Within optB88-vdW, P at the S position (P$_{S}$) (site 5 of 7) in ordered W$_{0.6}$Mo$_{0.4}$S$_{1.4}$Se$_{0.6}$ [Cm] (1 in 14) is found to have a calculated largest energy gap near the Fermi level of 0.720 eV and a calculated highest occupied to lowest unoccupied eigenvalue gap of 0.000 eV. Within r²SCAN+rVV10, the (100) surface of La2OSe2 [Cmc21] (4.2 Å film) is found to have a surface energy σ of 0.76 J m-2. ordered ZnSi$_{0.5}$Ge$_{0.5}$As$_{2}$ [Ama2] was studied in r2SCAN meta-GGA, where its E$_{form}$ equals -0.22 eV atom⁻¹. A (010)-oriented surface of BaAuSbSe$_{3}$ [P2$_{1}$/m] (6.1 Å film) was studied in HSE06 hybrid DFT, where its VBM depth below vacuum equals 5.12 eV.